DFT results

unsupported 6-cation-layer (010) slab cleaved from ferroelectric o-Hf₀.₅Zr₀.₅O₂ (Pca21), polar axis c, Hf and Zr in alternate planes, 2×1 cell, bare, doped with 1 Si for Hf per 53 Å² cell, dopants in the second cation layer
functional: LDA on r2SCAN+rVV10 geometries
remark: the same calculation in r2SCAN+rVV10 missed its lab check
segregation energy E_seg with respect to the middle of the film (negative values favor segregation): -0.933 eV per Si